First-principles data

## Pb2SnS2Se (P-3m1), As substituting for Se, 1 in 4
PBEsol results
calculated E$_{gap}$ (HOMO-LUMO): 0.000 eV

## trigonal Hg$_4$S$_3$Se (P3m1)
HSE06 results
calculated E$_{gap}$ (HOMO-LUMO): 0.137 eV